Calculated properties

| Crystal | Space group | Functional | Remark | ΔE$_{f}$ [eV/atom] |
|---|---|---|---|---|
| Mg$_{6}$SSe$_{2}$Te$_{3}$ | Pm | DFT-PBEsol | - | -1.03 |
| CaTiCl$_{5}$ | C2/c | DFT-HSE06 | - | -2.12 |
| AuPbBi | F-43m | RPA@r2SCAN | - | 0.00 |
| La$_{4}$BiAs$_{2}$Te | P2/m | PET-MAD-S 1.6 (machine-learned potential) | - | -1.74 |
| Pt$_{4}$Rh | I4/m | RPA@PBEsol | doubtful: it includes the strain energy of another functional's geometry | -0.03 |
| Fe$_{3}$NiS$_{6}$ | R-3 | DFT (LDA) | doubtful: it includes the strain energy of another functional's geometry | -0.60 |
| MnFe$_{2}$Pb$_{3}$ | Cmmm | DFT-r2SCAN | - | 0.23 |
| In3GaTeSe3 | R3m | r2SCAN+D3(BJ) | - | -0.57 |
| Sn$_{4}$Cd$_{2}$S$_{3}$Te$_{3}$ | Pm | DFT-HSE06 | doubtful: it includes the strain energy of another functional's geometry | -0.32 |
| ScCr$_{2}$Ge$_{2}$ | I4/mmm | rMS-RPBEl | - | -0.36 |
| CoReAs$_{2}$ | P6$_{3}$/mmc | DFT-r2SCAN | - | 0.03 |
| AgCu$_{5}$Sn$_{2}$ | Pmm2 | SevenNet-l3i5 (machine-learned potential) | - | 0.02 |
| BaMg$_{2}$GaO$_{4}$F | I4/mcm | DFT-r2SCAN | - | -2.72 |
| C$_{6}$H$_{9}$N$_{3}$S$_{2}$ | P2$_{1}$ | optB88-vdW | doubtful: it includes the strain energy of another functional's geometry | -0.09 |
| Ag$_{2}$CoSiTe$_{4}$ | I-42m | r2SCAN-L | doubtful: it includes the strain energy of another functional's geometry | -0.03 |
| Ti2Co3NiSi4 | C222 | DFT-PBEsol | - | -0.69 |
| KOsOBr4 | C2/m | rev-vdW-DF2 | - | -1.02 |
| HfPo | P6$_{3}$/mmc | DFT-PBEsol | - | -0.20 |
| OsGa$_{2}$ | Fddd | DFT-r2SCAN | - | -0.22 |
| GaAlNSb | P3m1 | DFT-PBEsol | - | 0.03 |
| RbMgNaTe2 | I-4m2 | DFT-r2SCAN | - | -1.15 |
| Ag$_{12}$In$_{3}$Au | Fmm2 | DFT-r2SCAN | - | -0.05 |
| Ru$_{3}$Co | Pmm2 | MACE-MPA-0 (machine-learned potential) | - | 0.09 |
| MgZnGa | I4mm | DFT-HSE06 | doubtful: it includes the strain energy of another functional's geometry | -0.02 |
| Mn$_{2}$NiAl$_{3}$ | P4/mmm | SOGGA | - | -0.38 |
| NiGeSe$_{2}$ | P4/nmm | rev-vdW-DF2 | - | 0.01 |
| NbMoC2 | P-6m2 | RPA@r2SCAN | - | -0.19 |
| MoWCr10 | P-1 | OFR2 | doubtful: it includes the strain energy of another functional's geometry | 0.10 |
| RaPb$_{2}$P$_{2}$ | P-3m1 | DFT-PBEsol | - | -0.29 |
| Ta$_{2}$NbS$_{4}$ | Pm | DFT-PBEsol | - | -1.17 |
| Mn2AgAl3 | P4/mmm | WC | - | -0.20 |
| Cu$_{2}$InAlS$_{2}$Se$_{2}$ | P1 | rSCAN | doubtful: it includes the strain energy of another functional's geometry | -0.73 |